compound	space group	system	functional	result
IrNaO6Sr3	No. 167	Ir-193 Mossbauer data	r2SCAN	Mössbauer quadrupole splitting of iridium 3.64 mm/s; iridium electric field gradient (Vzz) 23.6 ×10²¹ V/m²; EFG asymmetry parameter η at the Ir site 0.13
Au2CaGa6	No. 123	Au-197 Mossbauer data	r2SCAN	Mössbauer quadrupole splitting of gold -2.56 mm/s; gold electric field gradient (Vzz) -24.1 ×10²¹ V/m²; EFG asymmetry parameter η at the Au site 0.00
AuCoLa2	No. 166	Au-197 Mossbauer data	r2SCAN	Mössbauer quadrupole splitting of gold -0.03 mm/s
Co5IrNi6	No. 71	Ir-193 Mossbauer data	r2SCAN	Mössbauer quadrupole splitting of iridium -0.79 mm/s; iridium electric field gradient (Vzz) -5.05 ×10²¹ V/m²; EFG asymmetry parameter η at the Ir site 0.29